{"compound": "HZO", "space_group": "Pc", "system": "Sc-for-Hf substitution adjacent to H in an interstitial position, polar orthorhombic phase, alternating Hf/Zr (001) layers, charge state -1, S = 1/2, approximately C1 symmetry", "method": "DD-PBE0 on HSE06 geometries", "remark": "this charge is never the stable one", "net spin on all the H atoms [electrons]": 0.19, "net spin on all the Hf atoms [electrons]": 0.09, "net spin on all the O atoms [electrons]": 0.27, "net spin on all the Sc atoms [electrons]": 0.00, "net spin on all the Zr atoms [electrons]": 0.45}
{"compound": "zircon-type ZrSiO4", "system": "La-for-Zr substitution adjacent to H in an interstitial position, defect charge +1, electron spin 1/2, point symmetry ~C1", "method": "PBEsol on HSE06 geometries", "remark": "this charge is never the stable one", "net spin on all the H atoms [electrons]": 0.00, "net spin on all the La atoms [electrons]": 0.01, "net spin on all the O atoms [electrons]": 1.02, "net spin on all the Si atoms [electrons]": -0.01, "net spin on all the Zr atoms [electrons]": -0.02}